Calculations on Fe1 Nb4 Se8 (#12) with LDA yield an electronic density of states near the Fermi level (within about 0.4 eV) of 0.532 states/eV per atom.
Calculations on Ga substituting for Ge (site 1 of 2) in Mn6Ni16Ge7 (Fm-3m) (1 in 7) with PBEsol yield an electronic density of states near the Fermi level (within about 0.4 eV) of 0.642 states/eV per atom, a net spin magnetization integrated over the cell of 23.42 μ_B and a max. atomic spin moment ms of 3.546 μ_B.
With PBE+D3(BJ), we obtain for Al substituting for V in MoVS4 (P-3m1) (16.7% Al) an electronic density of states near the Fermi level (within about 0.4 eV) of 0.311 states/eV per atom, a spin polarisation near the Fermi level of 4.34 %, a net spin magnetization integrated over the cell of 3.418 μ_B and a max. atomic spin moment ms of 0.714 μ_B.
Calculations on ordered SnSi1.5Ge0.5C2 (#8) with optB88-vdW yield an electronic density of states near the Fermi level (within about 0.4 eV) of 0.088 states/eV per atom.
With PBEsol, we obtain for Al2 Cu4 Pt1 (#160) an electronic density of states near the Fermi level (within about 0.4 eV) of 0.344 states/eV per atom.
Calculations on Mo_V in N3 V2 (#164) (1 in every 14 substituted) with PBE yield an electronic density of states near the Fermi level (within about 0.4 eV) of 0.453 states/eV per atom.
With LDA, we obtain for a neutral Si vacancy (next to 4 C) in GeSi3C3Sn (P3m1) (32-atom cell) an electronic density of states near the Fermi level (within about 0.4 eV) of 0.163 states/eV per atom.
Calculations on Cu substituting for Ni (next to 12 Ni) in Ni7Pt (Fm-3m) (1 in 28) with PBE yield an electronic density of states near the Fermi level (within about 0.4 eV) of 1.500 states/eV per atom, a spin polarisation near the Fermi level of -63.32 %, a net spin magnetization integrated over the cell of 18.3 μ_B and a max. atomic spin moment ms of 0.818 μ_B.
Calculations on ordered NbWS0.5Se3.5 (#156) with r2SCAN yield an electronic density of states near the Fermi level (within about 0.4 eV) of 0.366 states/eV per atom.
With PBEsol, we obtain for C1 Si4 (#8) an electronic density of states near the Fermi level (within about 0.4 eV) of 0.158 states/eV per atom.
Calculations on Sb substituting for Sn (site 2 of 2) in Si2GeSn (P3m1) (1 in 8) with PBE yield an electronic density of states near the Fermi level (within about 0.4 eV) of 0.134 states/eV per atom.
Calculations on Bi_Pb in Pb1 S2 Ta1 (#194) (1 in every 8 substituted) with PBEsol (remark: doubtful) yield an electronic density of states near the Fermi level (within about 0.4 eV) of 0.332 states/eV per atom.